Calculations on MgNi2In (P6_3/mmc, hexagonal) with PBEsol yield an average volume per atom of 14.9 Å3/atom.
With PET-OMAD-S (machine-learned potential), we obtain for KSnH (Ama2, orthorhombic) an average volume per atom of 26.6 Å3/atom.
Calculations on Ti2GaN (R-3m, rhombohedral) with optB86b-vdW yield an average volume per atom of 12.9 Å3/atom.
Calculations on LiCo2Si (Fm-3m, cubic) (with the lattice vectors of LiRh2Si) with HSE06 yield a computed band gap of 0.00 eV.
With HSE06, we obtain for Al2S2Se (Imm2) (on the lattice of Ga2S2Se) a computed smallest direct gap of 2.172 eV.
Calculations on SrAl2O4 (C2) (-1.5% biaxial strain in the (010) plane) with r²SCAN yield an εs of 11.2.
With HSE06+D3(BJ), we obtain for GaSe (P6_3/mmc, hexagonal) a D(E) averaged from about 0.2 eV below to about 0.2 eV above EF of 0.290 states/eV per atom and a Fermi velocity averaged over the Fermi surface of 8.613 10⁵ m/s.
With HSE06, we obtain for YNiO3 (R-3c, rhombohedral) (with the lattice vectors of LaNiO3) a computed band gap of 0.00 eV.
Calculations on γ-Nb4N3 (I4/mmm) with PBEsol yield a lowest zone-center optical phonon frequency (negative if imaginary) of 103.8 1/cm.
Calculations on anduoite (RuAs2) (+3% uniaxial deformation along [001], cell otherwise fixed) with r²SCAN yield a mean NN distance of 2.463 Å, a d_min(As–first shell) of 2.463 Å and a distance from As to its farthest first-shell neighbor of 2.499 Å.
With HISS, we obtain for Hg2BeSSe2 (P3m1, trigonal) an electron band mass of 0.11 m_e.
With PBEsol, we obtain for TaVSn2 (I4mm, tetragonal) (remark: without LO-TO splitting) a top zone-centre optical mode of 224 1/cm.
With HSE06, we obtain for SrPt2Cu3 (P6/mmm, hexagonal) a lowest zone-center optical phonon frequency (negative if imaginary) of 70.73 1/cm.
Calculations on VNi2Zn (P4/mmm, tetragonal) with HSE03 yield a D(E) averaged from about 0.2 eV below to about 0.2 eV above EF of 0.423 states/eV per atom and a Fermi velocity averaged over the Fermi surface of 4.914 10⁵ m/s.
With PET-MAD-S 1.6 (machine-learned potential), we obtain for HgGa2SnAs4 (I-42m, tetragonal) a B0 of 59 GPa.
With SOGGA, we obtain for Hf2Zr8CuAu (I4/mmm, tetragonal) a D(E) averaged from about 0.4 eV below to about 0.4 eV above EF of 1.075 states/eV per atom and a mixing enthalpy with respect to P4/mmm HfZr4Cu and P4/mmm HfZr4Au of 4.715 meV/atom.
With HISS, we obtain for NaNb3O8 (C2/c, monoclinic) a computed band gap of 5.25 eV.
Calculations on Ga3BP4 (Cm, monoclinic) with LDA yield an electron band mass of 0.37 m_e.
Calculations on RbNaSc2S4 (P-6m2, hexagonal) with r²SCAN (remark: without LO-TO splitting) yield a top zone-centre optical mode of 378 1/cm.
Calculations on Sr4NiPtCu2P4 (Imm2) (+2% biaxial strain in the (001) plane, other dimensions held) with r²SCAN yield an E_strain of 9.045 meV/atom and a ⟨σ∥⟩ (tension positive) of 3.384 GPa.
With r²SCAN, we obtain for MgAl2Se2S2 (P2, monoclinic) a theoretical density of 3.026 g/cm3, a mean NN distance of 2.337 Å, a lattice parameter along the a axis of 5.336 Å, a unit-cell edge length b of 5.293 Å, a c of 5.838 Å and an angle between the a and c axes of the conventional cell of 91.52 degrees.
With rVV10, we obtain for Hf3ZrSe5Te3 (P3m1, trigonal) (remark: without LO-TO splitting) a top zone-centre optical mode of 232 1/cm.
With HSE06, we obtain for YAl (Cmcm, orthorhombic) (remark: doubtful: it relaxed to a cell whose proportions differ from the given one's by over 8%; without LO-TO splitting) a top zone-centre optical mode of 325 1/cm.
With r²SCAN+SOC, we obtain for BeZn4Se3Te2 (Imm2, orthorhombic) a formation energy from the elements of -0.69 eV/atom.